First-principles data

Ru(0001) slab with H adatoms in threefold fcc sites at full monolayer coverage, C atom (in C9H24NO3Si, which has no bond to the surface; bonded to 2 H, O and C; 4.1 Å above the adsorbate-free surface's top heavy atom; one of 2 alike) of reacted (3-aminopropyl)triethoxysilane (turned into C9H24NO3Si (with H from the slab, with no bond to the surface)), adsorption density 0.63 nm⁻² by r2SCAN ΔSCF on r2SCAN+rVV10 geometries (remark: not checked against measurements; other products may be lower) → initial-state part of the C 1s shift (relative to C bonded to 2 H, O and C in gaseous APTES, after adding the adsorbate-free surface's work function) 1.79 eV
amorphous SiO2 with 4.1 OH per nm², C atom (in a molecule with no bond to the surface; bonded to O and 2 C) of intact adsorbed acetone, coverage 0.69 per nm² by r2SCAN ΔSCF on r2SCAN+rVV10 geometries (remark: not checked against measurements; one small patch, and a learned potential made the glass; the surface is metastable, as it has a lower form; at best metastable, as a reacted form is lower) → initial-state part of the C 1s shift (relative to C bonded to O and 2 C in gaseous acetone) 1.47 eV
TiN(111), with a full layer of O in the places of the next N, and H on one O in three, C atom (in C7H18NSi, which has no bond to the surface; bonded to 3 H and Si; C-Si 1.87 Å) of reacted trimethyl(pyrrolidino)silane (turned into C7H18NSi (with H from the slab, with no bond to the surface)), coverage 1.08 per nm² by r2SCAN ΔSCF on r2SCAN+rVV10 geometries (remark: not checked against measurements; an idealized termination; other products may be lower) → initial-state part of the C 1s shift (relative to C bonded to 3 H and Si in gaseous SiMe3(NC4H8), after adding the adsorbate-free surface's work function) 1.80 eV
bare Mo(110) surface, C atom (bonded to 2 H and 2 C; one of 2 alike) of intact adsorbed BuSH, adsorption density 0.89 nm⁻² by r2SCAN ΔSCF on r2SCAN+rVV10 geometries (remark: not checked against measurements; at best metastable, as a reacted form is lower) → initial-state part of the C 1s shift (relative to C bonded to 2 H and 2 C in gaseous BuSH, 1.52 and 1.53 Å from its heavy neighbours, after adding the adsorbate-free surface's work function) 0.84 eV
hydroxylated α-Al$_2$O$_3$(0001) surface with 15.3 bridging OH groups per nm², C atom (in C5HF6O2, which has no bond to the surface; bonded to O and 2 C; one of 2 alike) of reacted hexafluoroacetylacetone (enol) (split into C5HF6O2 (with no bond to the surface) and H (on O)), adsorption density 0.73 nm⁻² by r2SCAN ΔSCF on r2SCAN+rVV10 geometries (remark: not checked against measurements; other products may be lower) → initial-state part of the C 1s shift (relative to C bonded to O and 2 C in gaseous Hhfac, 1.23, 1.43 and 1.54 Å from its heavy neighbours) -1.79 eV
Si(100)-(2×1), with one OH and one H on each dimer, and every OH on the same side of the row, C atom (in CO; bonded to O, and to 2 Si of the surface) of reacted CO (inserted into a surface Si-Si bond), coverage 0.85 per nm² by r2SCAN ΔSCF on r2SCAN+rVV10 geometries (remark: not checked against measurements; other products may be lower) → initial-state part of the C 1s shift (relative to C bonded to O in gaseous CO) -0.85 eV
bare Ir(111), C atom (bonded to 3 C and Ru; one of 2 alike) of intact adsorbed Ru(EtCp)2, coverage 0.98 per nm² by r2SCAN ΔSCF on r2SCAN+rVV10 geometries (remark: not checked against measurements; partly dissociated, with a bond stretched by over 18%; at best metastable, as a reacted form is lower) → initial-state part of the C 1s shift (relative to C bonded to 3 C and Ru in gaseous Ru(EtCp)2, after adding the adsorbate-free surface's work function) 2.37 eV